Computed values

amorphous NbN with one added In atom, largest-void insertion with ionic relaxation, mean of the per-site values
functional: r²SCAN
remark: a learned potential made the glass
Bader charge of In (at the easiest hop's saddle): 0.22 e
Bader volume of In (at the easiest hop's saddle): 19.2 Å³
magnetic moment of In (at the easiest hop's saddle): 0 μB
distance from In to its nearest atom (at the easiest hop's saddle): 2.25 Å

NbB2 [P6/mmm], In on Nb's site
functional: r²SCAN
Bader charge of In: 1.33 e
magnetic moment of In: 0 μB
relaxation volume: 4.2 Å³
shortest In-B distance: 2.49 Å
shortest In-Nb distance: 3.10 Å

a-HfO$_2$ with F coverage of 6.7 nm⁻², In atom (bonded to 3 C, and to O of the surface) of intact adsorbed InMe3, surface coverage 0.84 nm⁻²
functional: r2SCAN on r2SCAN+rVV10 geometries
remark: one small patch, and a learned potential made the glass; the surface is metastable, as it has a lower form
Bader charge of In (ground state): 1.25 e
Bader charge of In (with the core hole, counting its charge): 1.61 e
adsorbate's gain of Bader electrons with the core hole (which overstates the charge transfer): 0.16

TaN [P-62m], In migration by the vacancy mechanism, on Ta's site, paired with a vacancy of Ta
functional: r²SCAN
Bader charge of In (in the lowest state): 0.97 e
magnetic moment of In (in the lowest state): 0 μB
relaxation volume (in the lowest state): 0.2 Å³
shortest In-N distance (in the lowest state): 2.17 Å

hexagonal tantalum diboride (TaB$_2$) [P6/mmm, hexagonal], vacancy-mediated indium diffusion, substitutional on the Ta site, paired with V_Ta
functional: r²SCAN
Bader charge of In (in the lowest state): 1.31 e
magnetic moment of In (in the lowest state): 0 μB
relaxation volume (in the lowest state): 0.8 Å³
shortest In-B distance (in the lowest state): 2.34 Å
shortest In-Ta distance (in the lowest state): 2.97 Å

cubic ScAl [Pm$\bar{3}$m, cubic], vacancy-mediated indium diffusion, substitutional on the Al site, paired with V_Al
functional: r²SCAN
Bader charge of In (in the lowest state): -1.36 e
magnetic moment of In (in the lowest state): 0 μB
relaxation volume (in the lowest state): 2.9 Å³
shortest In-Sc distance (in the lowest state): 2.95 Å
shortest In-Al distance (in the lowest state): 3.34 Å

bare bixbyite In2O3(111), surface In atom (bonded to 5 O, and to O of the adsorbate; 0.9 Å below the adsorbate-free surface's top heavy atom) beside intact adsorbed MeOH, coverage 0.56 per nm²
functional: r2SCAN on r2SCAN+rVV10 geometries
Bader charge of In (ground state): 1.92 e
Bader charge of In (with the core hole, counting its charge): 2.36 e

orthorhombic rhodium silicide (RhSi) [Pnma, orthorhombic], vacancy-mediated indium diffusion, Si-site species + V_Si pair, cell setting with b < a < c
functional: r²SCAN
Bader charge of In (in the lowest state): 0.68 e
magnetic moment of In (in the lowest state): 0 μB
relaxation volume (in the lowest state): 4.9 Å³
shortest In-Rh distance (in the lowest state): 2.58 Å
shortest In-Si distance (in the lowest state): 2.69 Å